ordered SnSe₀.₂₅Te₀.₇₅ (space group R3̄m, rhombohedral) | GGA-PBE | energy of formation: -0.32 eV/atom
Ge₂BiSb₃Te₈ (space group Cm, monoclinic) | PET-OMat-S (machine-learned potential) (remark: without LO-TO splitting) | top optical phonon: 155 cm-1
BaFI (space group P4/nmm), on the lattice of BaFBr | r²SCAN | mean electron mass: 0.43 m_e
YLaO₃ (space group P3m1, trigonal) | HSE06@PBE | calculated smallest direct gap: 6.373 eV